Calculated properties

Calculations on a (103)-oriented Mn₂CoAl₃ surface [#123] (outermost layer MnAl, subsurface CoAl) with DFT (r2SCAN) yield a surface energy of 1.82 J/m².

With r²SCAN+U+rVV10, we obtain for the (001) surface of Rb2WBr6 [C2/m] (ending in RbBr3 over W) an outer atoms move out from slab middle (Br) of 0.02 Å and an outer atoms move out from slab middle (Rb) of -0.25 Å.

With DFT (r2SCAN), we obtain for the yttrium vacancy (V_Y) in cubic Y₂O₃ a transition level above valence band (0/-3) of 0.98 eV.

Calculations on a (111̄)-oriented Sr₅Mn₂N₆ surface [#15] (outermost layer Sr (out of SrN), subsurface N (out of SrN) and Sr, from the bulk band edges) with DFT (r2SCAN) yield an ionization potential of 2.98 eV.

Calculations on the (010) surface of SrGaTeO5 [C2/c] (ending in half a plane of Te over 3 O) with DFT (r2SCAN) yield a work function of 4.18 eV.

Calculations on a (100)-oriented InVF₄ surface [#15] (outermost layer half a layer of In, subsurface F, from the bulk band edges) with hybrid DFT (HSE06) yield an ionization potential of 5.14 eV.

With r²SCAN with HSE06 band edges, we obtain for the arsenic vacancy (V_As) in LaAsO₄ [#88] (remark: further charges may be stable) a transition level above valence band (0/-2) of 2.96 eV, a transition level below conduction band (0/-2) of 3.32 eV, a transition level above valence band (-2/-5) of 3.32 eV and a transition level below conduction band (-2/-5) of 2.96 eV.

With r²SCAN+rVV10, we obtain for a statistically disordered mixed crystal of Bi₄Te₀.₇₅Se₂.₂₅ [#166] a volume of 31.8 Å³ per atom.

With hybrid DFT (HSE06), we obtain for a phosphorus–beryllium defect pair (P_N–Be_Ga) in wurtzite GaN [#186] (remark: Be_Ga–P_N(+5) can rearrange into a lower defect; Be_Ga–P_N(+5) has rearranged away from the named sites; Be_Ga–P_N(+5) may not be converged; Be_Ga–P_N can rearrange into a lower defect) a transition level above valence band (+5/+1) of 0.38 eV and a transition level below conduction band (+5/+1) of 2.82 eV.

With DFT (r2SCAN), we obtain for the neutral oxygen vacancy (V_O) in melilite-type Ca₂ZnSi₂O₇ (Wyckoff position 8f (0.08, 0.19, 0.78), in the O-rich limit) a unrelaxed formation energy of 5.98 eV and a change of net moment of 0.0 μB.

With DFT (r2SCAN), we obtain for a statistically disordered mixed crystal of Mg₂Si₀.₄₈₆Sn₀.₅₁₄ [#225] a formation energy of -0.22 eV per atom.

Calculations on a (101̄0)-oriented Pr₄NS₃Cl₃ surface [#186] (outermost layer S, subsurface 2 Cl, from the bulk band edges) with DFT (r2SCAN) (remark: 4f levels left out) yield an ionization potential of 6.13 eV.

With DFT (r2SCAN), we obtain for the (110) surface of LiSr2Fe2N3 [C2/c] (ending in half a plane of N over LiSrFe, from the bulk band edges) an electron affinity of 1.85 eV.

With r²SCAN with HSE06 band edges, we obtain for a nitrogen interstitial (Nᵢ) in wurtzite ZnO (under the most favorable growth conditions for the defect) (remark: further charges may be stable) a formation energy with Fermi level at valence band top (charge +3) of 3.12 eV, a formation energy with Fermi level at valence band top (charge +2) of 3.67 eV, a formation energy with Fermi level at valence band top (charge +1) of 3.38 eV, a formation energy with Fermi level at valence band top (charge 0) of 5.34 eV and a formation energy with Fermi level at valence band top (charge -1) of 8.61 eV.

With r²SCAN+rVV10 with HSE06 band edges, we obtain for substitutional promethium on the molybdenum site (Pm_Mo) in rhombohedral MoS₂ (under the most favorable growth conditions for the defect) (remark: further charges may be stable) a formation energy with Fermi level at valence band top (charge -1) of 5.15 eV.

With r²SCAN+rVV10, we obtain for a (101̄4)-oriented TlErS₂ surface [#166] (outermost layer S, subsurface TlEr) (remark: 4f levels left out) a tensile surface stress averaged over directions of 0.5 N/m.